GaO$_6$Y$_3$ (space group Cmc2$_1$, orthorhombic) (external pressure of 5 GPa) was studied in DFT-r2SCAN, where its CBM effective mass equals 0.50 mₑ.
ScPd2Sb (space group P63/mmc) was studied in r2SCAN+SOC, where its density of electronic states g(E) within roughly 0.4 eV on either side of the Fermi level equals 0.536 states/eV per atom and its E − E(Fm$\bar{3}$m) equals 20.06 meV/atom.
Within DFT-r2SCAN, Al$_2$GaIn$_5$N$_2$P$_6$ (space group Cm, monoclinic) (under uniaxial strain of +1% in the [001] direction) is found to have a first-shell In bond distance (max.) of 2.568 Å and an average transverse strain of -0.262 %.
Within DFT (LDA), CdGeSe (space group P3m1) is found to have a single-crystal elastic constant C13 of 51.50 GPa, a single-crystal elastic constant C33 of 91.90 GPa, a single-crystal elastic constant C44 of 41.10 GPa, a Poisson's ratio (Voigt–Reuss–Hill average) of 0.311, a longitudinal acoustic velocity (polycrystalline average) of 3.762 km s⁻¹ and a transverse sound velocity v$_t$ of the polycrystalline aggregate of 1.972 km s⁻¹.
Within DFT-r2SCAN, ClIP$_2$Sr$_4$ (space group R$\bar{3}$m, rhombohedral) is found to have a V/N of 32.4 Å³/atom.
NbSnPtS6 (space group P3m1) (at 2 GPa) was studied in DFT-HSE06, where its density of electronic states g(E) within roughly 0.2 eV on either side of the Fermi level equals 0.183 states/eV per atom.
SrPdAl (space group P-62m) was studied in DFT-PBEsol, where its single-crystal elastic constant C33 equals 109.7 GPa, its single-crystal elastic constant C44 equals 35.94 GPa, its Poisson's ratio (Voigt–Reuss–Hill average) equals 0.333, its longitudinal acoustic velocity (polycrystalline average) equals 4.164 km s⁻¹, its transverse sound velocity v$_t$ of the polycrystalline aggregate equals 2.083 km s⁻¹ and its θ$_D$ from elastic constants equals 249.5 K.
Within DFT-r2SCAN, Nb$_3$W$_3$Zr$_2$ (space group Immm, orthorhombic) (fixed Nb$_3$V$_2$W$_3$ cell) is found to have an average nearest-neighbour interatomic distance of 2.676 Å and a mean distance d$_{avg}$ of the 14 nearest atoms from the Zr site of 2.970 Å.
Within PET-OMAD-S (machine-learned potential), HgPb$_4$SeTe$_4$ (space group I4mm, tetragonal) is found to have an E$_{form}$ of -0.31 eV per atom.
C7H4BrNS (space group P2_1) was studied in evGW0@r2SCAN, where its computed band gap equals 4.98 eV.
Within TM, Sr2BiI (space group P4/mmm) is found to have an E$_{form}$ of -1.30 eV per atom.
Within BEEF-vdW, cubic double perovskite AlNbO$_6$Sr$_2$ (ε$_{biax}$ = +1.5% in the (111) plane) is found to have a computed lowest direct bandgap of 3.056 eV.
Within rev-vdW-DF2, HfS$_2$Te$_2$W (space group P$\bar{3}$m1, trigonal) (ε$_{biax}$ = -0.5% in the (0001) plane) is found to have a density of electronic states g(E) within roughly 0.4 eV on either side of the Fermi level of 0.447 states/eV per atom, a total energy per atom referenced to zero strain of 0.905 meV/atom and an average in-plane stress (tensile positive) of -0.905 GPa.
Within DFT-HSE06, B$_4$CoFe$_2$La$_2$Pt (space group C222, orthorhombic) (under uniaxial strain of +1.5% in the [001] direction) is found to have a density of electronic states g(E) within roughly 0.2 eV on either side of the Fermi level of 0.271 states/eV per atom, a total energy per atom referenced to zero strain of 3.125 meV/atom and a uniaxial stress σ (positive in tension) of 4.681 GPa.
BaSiZn$_2$ (space group R3m, rhombohedral) was studied in r2SCAN+SOC, where its computed band gap equals 0.00 eV.
Within DFT-PBEsol, In$_8$Pb$_3$ (space group C2/m, monoclinic) (remark: doubtful: the k-mesh, or the interpolation on it, may be too coarse) is found to have a density of electronic states g(E) within roughly 0.4 eV on either side of the Fermi level of 0.422 states/eV per atom.
PdScSn$_2$ (space group P4/nmm, tetragonal) (fixed GdPdSn$_2$ cell) was studied in optPBE-vdW, where its computed band gap equals 0.00 eV.
Within LAK, Al$_3$As$_5$Ga$_4$Sb$_2$ (space group Imm2, orthorhombic) is found to have a CBM effective mass of 0.12 mₑ.
Within MACE-MPA-0 (machine-learned potential), InV$_3$ (space group P6$_3$/mmc, hexagonal) is found to have an E$_{form}$ of 0.14 eV per atom.
Within DFT-PBEsol, Cr3FeCo4 (space group I4/mmm) (+3% biaxial strain in the (001) plane, other dimensions held) (remark: doubtful) is found to have a total magnetic moment per atom of 0.00 μ_B/atom.
Within DFT-r2SCAN, O$_9$Pb$_3$Ti$_2$Zr (space group Pm, monoclinic) is found to have a smallest first-neighbour distance of zirconium of 1.966 Å and a first-shell Zr bond distance (max.) of 2.412 Å.
Within rVV10, C$_6$H$_{11}$NO$_2$ (space group P$\bar{1}$, triclinic) (under uniaxial strain of +1.5% in the [010] direction) (remark: doubtful: a label or description may not fit the structure that was computed) is found to have a computed lowest direct bandgap of 4.712 eV.
GaNbPt$_6$ (space group P4/mmm, tetragonal) was studied in mBEEF, where its V/N equals 14.8 Å³/atom.
Co$_2$CrZn$_3$ (space group Cmmm, orthorhombic) was studied in PET-OMat-S (machine-learned potential) (remark: without LO-TO splitting), where its highest phonon wavenumber at q = 0 (without LO–TO splitting) equals 263 cm-1.